P + Mo system (two neutral atoms in free space), lowest state found, referenced to the free atoms by scalar-relativistic LDA (remark: not checked against measurements) → interatomic potential at 0.5 Å 1179.6 eV, interatomic potential at 0.6 Å 671.6 eV, interatomic potential at 0.7 Å 412.8 eV, interatomic potential at 0.8 Å 262.3 eV, interatomic potential at 0.9 Å 166.2 eV, interatomic potential at 1 Å 103.9 eV
beta-Ga2O3 (C2/m), Sn on Ga's site, octahedral Ga site, charge +1, no free-carrier scattering, 1e20 defects/cm³ by HSE06 (partly with r²SCAN force constants) + T-matrix and Boltzmann transport (remark: the same calculation in r2SCAN missed its lab check on dopants that give free carriers; the longest shear waves are probably too slow) → average phonon-defect scattering rate at 1 THz due to the mass difference only 0.042 ns⁻¹
TiN(100) clean surface, reaction HfCp(NMe2)3 → Hf(C5H5)(NMe2)2* + NMe2* (dissociative adsorption), in-plane supercell area 1.16 nm² by r²SCAN+rVV10 (remark: crowded by its periodic images; its electronic state is in doubt) → zero-point vibrational contribution to the activation energy out of the adsorbed precursor state -0.06 eV, zero-point vibrational contribution to the energy of the activated complex, relative to the separated reactants -0.01 eV
Si(100)-2×1 saturated with one NH2 and one H per dimer (NH2 groups aligned on one side of the row), band of the symmetric N-H stretch of weakly hydrogen-bonded NH2 bonded to Si (one mode per cell) at the reacting site after the step N-H* + SiMe3(NMe2) → N-SiMe3* + HNMe2, 1.2 nm² per periodic cell by r²SCAN+rVV10 (remark: the product may have lower forms) → band position (harmonic approximation) 3485 1/cm, harmonic wavenumber after deuteration (H → D) 2519 1/cm